DFT results

| Crystal | Symmetry | Theory | Result |
|---|---|---|---|
| MnAg5Au6 | No. 71 | DFT-r2SCAN | states at the Fermi level per eV per atom of its element (Mn 3d) 0.30; states at the Fermi level per eV per atom of its element (Ag 4d) 0.042; states at the Fermi level per eV per atom of its element (Au 5d) 0.088 |
| La3Sc4Ga4 | No. 71 | DFT-r2SCAN | states at the Fermi level per eV per atom of its element (La 5d) 0.62; states at the Fermi level per eV per atom of its element (La 4f) 0.068; states at the Fermi level per eV per atom of its element (Sc 3d) 0.93; states at the Fermi level per eV per atom of its element (Ga 4s) 0.014; states at the Fermi level per eV per atom of its element (Ga 4p) 0.17 |
| Nb3Mn3Ge2Si | P-62m | DFT-r2SCAN | states at the Fermi level per eV per atom of its element (Nb 4d) 0.81; states at the Fermi level per eV per atom of its element (Mn 3d) 0.53; states at the Fermi level per eV per atom of its element (Ge 4s) 0.005; states at the Fermi level per eV per atom of its element (Ge 4p) 0.095; states at the Fermi level per eV per atom of its element (Si 3p) 0.079 |
| Co2IrSb6 | P-31m | DFT-r2SCAN | states at the Fermi level per eV per atom of its element (Co 3d) 0.79; states at the Fermi level per eV per atom of its element (Ir 5d) 0.29; states at the Fermi level per eV per atom of its element (Sb 5s) 0.017; states at the Fermi level per eV per atom of its element (Sb 5p) 0.37 |
| Sr2NiRh3Sb4 | No. 115 | DFT-r2SCAN | states at the Fermi level per eV per atom of its element (Sr 4d) 0.39; states at the Fermi level per eV per atom of its element (Ni 3d) 0.78; states at the Fermi level per eV per atom of its element (Rh 4d) 0.61; states at the Fermi level per eV per atom of its element (Sb 5s) 0.047; states at the Fermi level per eV per atom of its element (Sb 5p) 0.40 |
| PtAg5Zn6 | No. 71 | DFT-r2SCAN | states at the Fermi level per eV per atom of its element (Pt 5d) 0.22; states at the Fermi level per eV per atom of its element (Ag 4d) 0.036; states at the Fermi level per eV per atom of its element (Zn 3d) 0.005 |
| Mn4AuGeC2 | P-6m2 | DFT-r2SCAN | states at the Fermi level per eV per atom of its element (Mn 3d) 0.66; states at the Fermi level per eV per atom of its element (Au 5d) 0.049; states at the Fermi level per eV per atom of its element (Ge 4s) 0.036; states at the Fermi level per eV per atom of its element (Ge 4p) 0.18; states at the Fermi level per eV per atom of its element (C 2p) 0.13 |
| Ni8Zn | No. 139 | DFT-r2SCAN | states at the Fermi level per eV per atom of its element (Ni 3d) 1.12; states at the Fermi level per eV per atom of its element (Zn 3d) 0.024 |
| Sc2TiZnO | No. 123 | DFT-r2SCAN | states at the Fermi level per eV per atom of its element (Sc 3d) 0.49; states at the Fermi level per eV per atom of its element (Ti 3d) 1.38; states at the Fermi level per eV per atom of its element (Zn 3d) 0.013; states at the Fermi level per eV per atom of its element (O 2p) 0.030 |
| Ba2Zn3 | No. 166 | DFT-r2SCAN | states at the Fermi level per eV per atom of its element (Ba 5d) 1.23; states at the Fermi level per eV per atom of its element (Zn 3d) 0.005 |
| HfTiSn | P4/nmm | DFT-r2SCAN | states at the Fermi level per eV per atom of its element (Hf 5d) 0.64; states at the Fermi level per eV per atom of its element (Ti 3d) 0.67; states at the Fermi level per eV per atom of its element (Sn 5s) 0.003; states at the Fermi level per eV per atom of its element (Sn 5p) 0.094 |
| LaRh2GaGe | I4mm | DFT-r2SCAN | states at the Fermi level per eV per atom of its element (La 5d) 0.87; states at the Fermi level per eV per atom of its element (La 4f) 0.079; states at the Fermi level per eV per atom of its element (Rh 4d) 0.36; states at the Fermi level per eV per atom of its element (Ga 4s) 0.040; states at the Fermi level per eV per atom of its element (Ga 4p) 0.30; states at the Fermi level per eV per atom of its element (Ge 4s) 0.029 |
| CrPd9Bi2 | No. 123 | DFT-r2SCAN | states at the Fermi level per eV per atom of its element (Cr 3d) 1.93; states at the Fermi level per eV per atom of its element (Pd 4d) 0.34; states at the Fermi level per eV per atom of its element (Bi 6s) 0.046; states at the Fermi level per eV per atom of its element (Bi 6p) 0.28 |
| Ag5Sb | Cmmm | DFT-r2SCAN | states at the Fermi level per eV per atom of its element (Ag 4d) 0.047; states at the Fermi level per eV per atom of its element (Sb 5s) 0.036; states at the Fermi level per eV per atom of its element (Sb 5p) 0.62 |
| K6TaAs4 | No. 186 | r2SCAN+rVV10 | states at the Fermi level per eV per atom of its element (Ta 5d) 0.034; states at the Fermi level per eV per atom of its element (As 4s) 0.002; states at the Fermi level per eV per atom of its element (As 4p) 2.21 |
| Y3Mg3IrCuAl | No. 174 | DFT-r2SCAN | states at the Fermi level per eV per atom of its element (Y 4d) 1.33; states at the Fermi level per eV per atom of its element (Ir 5d) 0.28; states at the Fermi level per eV per atom of its element (Cu 3d) 0.082; states at the Fermi level per eV per atom of its element (Al 3p) 0.66 |
| Sn2Se2S | No. 36 | r2SCAN+rVV10 | states at the Fermi level per eV per atom of its element (Sn 5s) 0.30; states at the Fermi level per eV per atom of its element (Sn 5p) 0.15; states at the Fermi level per eV per atom of its element (Se 4p) 0.44; states at the Fermi level per eV per atom of its element (S 3p) 0.42 |
| Ba21Al40 | No. 157 | DFT-r2SCAN | states at the Fermi level per eV per atom of its element (Ba 5d) 0.44; states at the Fermi level per eV per atom of its element (Al 3p) 0.28 |
| LaNiRhSnP | No. 129 | DFT-r2SCAN | states at the Fermi level per eV per atom of its element (La 5d) 0.66; states at the Fermi level per eV per atom of its element (La 4f) 0.11; states at the Fermi level per eV per atom of its element (Ni 3d) 0.62; states at the Fermi level per eV per atom of its element (Rh 4d) 0.58; states at the Fermi level per eV per atom of its element (Sn 5s) 0.079; states at the Fermi level per eV per atom of its element (Sn 5p) 0.30 |
| MoPdPt | No. 47 | DFT-r2SCAN | states at the Fermi level per eV per atom of its element (Mo 4d) 1.03; states at the Fermi level per eV per atom of its element (Pd 4d) 0.29; states at the Fermi level per eV per atom of its element (Pt 5d) 0.33 |
| CaCuIn | No. 189 | DFT-r2SCAN | states at the Fermi level per eV per atom of its element (Ca 3d) 0.55; states at the Fermi level per eV per atom of its element (Cu 3d) 0.076; states at the Fermi level per eV per atom of its element (In 5s) 0.044; states at the Fermi level per eV per atom of its element (In 5p) 0.59 |
| MnIr5Al4 | No. 123 | DFT-r2SCAN | states at the Fermi level per eV per atom of its element (Mn 3d) 0.18; states at the Fermi level per eV per atom of its element (Ir 5d) 0.18; states at the Fermi level per eV per atom of its element (Al 3p) 0.049 |
| TiNiPd | No. 12 | DFT-r2SCAN | states at the Fermi level per eV per atom of its element (Ti 3d) 0.78; states at the Fermi level per eV per atom of its element (Ni 3d) 0.33; states at the Fermi level per eV per atom of its element (Pd 4d) 0.12 |
| CaMoRuP2 | I-4m2 | DFT-r2SCAN | states at the Fermi level per eV per atom of its element (Ca 3d) 0.23; states at the Fermi level per eV per atom of its element (Mo 4d) 1.06; states at the Fermi level per eV per atom of its element (Ru 4d) 0.77; states at the Fermi level per eV per atom of its element (P 3p) 0.12 |